[r2SCAN + transition-state theory with r2SCAN vibrations] adsorbed Rh atom on Rh/Si-terminated RhSi(101) (MnP structure), most stable rearrangement of the surface atoms found with 1×1 periodicity (remark: this method missed its lab check on pure metals' adatoms; uses lower magnetic states in which it wasn't relaxed): log10 D_defect (cm²/s) at 300 °C, ∥ [010] = -13.7, decimal logarithm of the thickness-weighted surface mass diffusivity δD in cm³/s at 100 °C, [010] direction, in the stoichiometric crystal = -43.4, decimal logarithm of the thickness-weighted surface mass diffusivity δD in cm³/s at 300 °C, [010] direction, in the stoichiometric crystal = -31.7, decimal logarithm of the thickness-weighted surface mass diffusivity δD in cm³/s at 400 °C, [010] direction, in the stoichiometric crystal = -28.5
[PBEsol + transition-state theory with r2SCAN vibrations] Ru2Si (space group Pnma), ruthenium vacancy defect (remark: the same calculation in r2SCAN missed its lab check on diffusion in compounds): base-10 logarithm of the a-axis defect diffusivity in cm²/s at 300 °C = -18.8